{"compound": "α-cristobalite SiO₂(101) surface with 4.9 single silanol groups per nm²", "system": "band of the bend of CH bonded to two C and Ir (mixed with the C-C stretch of CH bonded to two C and Ir; scissor of CH2 bonded to two C; the highest in wavenumber of 8 such; one mode per cell) at the reacting site after the step O-H* + Ir(EtCp)(cod) → O-Ir(cod)* + EtCpH (cod = 1,5-cyclooctadiene), supercell cross-section 1.6 nm²", "method": "rev-vdW-DF2", "remark": "such values missed their lab check in r2SCAN+rVV10; the product may have lower forms", "harmonic wavenumber [cm^-1]": 1434}
{"compound": "monoclinic hafnium dioxide", "system": "complex formed by substitutional sulfur on the oxygen site and substitutional silicon on the hafnium site, charge +1, spin 1/2, on the O site with 4 Hf at a mean 2.20 Å, about C1 symmetry, nucleus: Si with 4 O at 1.66 to 1.83 Å and 1 S at 2.18 Å, part of the defect, 2.18 Å from the atom with the most spin", "method": "HSE", "remark": "this charge is never the stable one; the isotropic part lacks core polarization", "smallest-magnitude principal value of the ²⁹Si hyperfine tensor [MHz]": 7.18, "intermediate-magnitude principal value of the ²⁹Si hyperfine tensor [MHz]": 7.93, "largest-magnitude principal value of the ²⁹Si hyperfine tensor [MHz]": 8.88}
{"compound": "amorphous 3:1:1 indium-gallium-zinc oxide", "system": "metal with a share of the trapped electrons at an O vacancy (charge 0)", "method": "HSE06 on r²SCAN geometries", "remark": "such values missed their lab check, which had only other elements; a learned potential made the glass; some sites may ionize in a larger cell; some sites aren't minima in HSE06; some sites include a lasting rearrangement of the glass", "mean magnitude of the ¹¹⁵In quadrupolar coupling constant C_Q over 39 sites where that atom is In [MHz]": 242, "¹¹⁵In quadrupole coupling e²qQ/h (C_Q), smallest magnitude among 39 sites occupied by In [MHz]": 100, "maximum magnitude of the ¹¹⁵In quadrupolar coupling constant C_Q over 39 In sites [MHz]": 554, "site-to-site variation in the absolute ¹¹⁵In quadrupole coupling constant C_Q (1σ, 39 indium sites) [MHz]": 100, "unsigned ¹¹⁵In QCC (C_Q), avg. of the 6 sites with In–O CN of 3 [MHz]": 324, "unsigned ¹¹⁵In QCC (C_Q), avg. of the 24 sites with In–O CN of 4 [MHz]": 238}
{"compound": "6-atom Au cluster on TiN(111) capped by 1 ML F occupying the N sites of the following layer", "system": "most stable configuration found, no reaction with the surface", "method": "RPBE", "remark": "the same calculation in r2SCAN+rVV10 missed its lab check; a larger cell may hold a lower, longer shape; an idealized termination", "E_f/atom, referenced to the bulk metal [eV]": 0.78, "cluster binding energy per atom with respect to atoms in vacuum (> 0 if bound) [eV]": 1.68}
{"compound": "amorphous InGaZnO₄ with a surface OH density of 6.9 nm⁻²", "system": "N atom (in C6H17HfN2O; bonded to 2 C and Hf, and to Ga of the surface) of the adsorbed product of the step O-Hf(NEtMe)3* + H2O → O-Hf(NEtMe)2(OH)* + HNEtMe (earlier: Hf(NEtMe)4 binds at O-H and loses NEtMe as HNEtMe), areal coverage of 0.86 per square nanometer", "method": "PBEsol ΔSCF on r²SCAN+rVV10 geometries", "remark": "not checked against measurements; one small patch, and a learned potential made the glass; the surface is metastable, as it has a lower form; the product may have lower forms", "ΔBE(N 1s) relative to N bonded to 2 C and 1 Hf in Hf(NEtMe)4(g) [eV]": 0.13}
{"compound": "bond scission of adsorbed HCOO that gives CO₂* and H* on rhodium (100)", "method": "harmonic transition-state theory on rev-vdW-DF2", "remark": "this method missed its lab check on barriers", "log10 of the rate constant of the forward reaction in s⁻¹ at 200 °C": 7.5, "log10 of the rate constant of the forward reaction in s⁻¹ at 300 °C": 8.4, "log10 of the rate constant of the forward reaction in s⁻¹ at 400 °C": 9.0, "common logarithm of the rate constant of the back reaction in s⁻¹ per site, at 300 °C and unit coverages": 7.5}
{"compound": "w-aluminum nitride", "system": "complex formed by substitutional oxygen on the nitrogen site and substitutional zirconium on the aluminum site, charge +1, spin 1/2, about Cs symmetry, nucleus: Al with 4 N at 1.88 to 1.90 Å, 3.28 Å from the atom with the most spin, mean of 2 alike", "method": "r²SCAN on HSE06 geometries", "²⁷Al quadrupolar coupling constant [MHz]": -1.30, "N↑ − N↓ in the atom's Voronoi cell [electrons]": 0.007}
{"compound": "bare (110)-oriented molybdenum surface", "system": "ordered monolayer of the alcohol C8H18O (R-OH → RO* + ½ H2, R = octyl), coverage 4.09 molecules nm⁻², 2 per surface cell", "method": "r²SCAN+rVV10 on rev-vdW-DF2 geometries", "remark": "this kind of calculation missed its lab check; such changes were mostly too negative", "change in work function after coating (Δφ) [eV]": -2.06}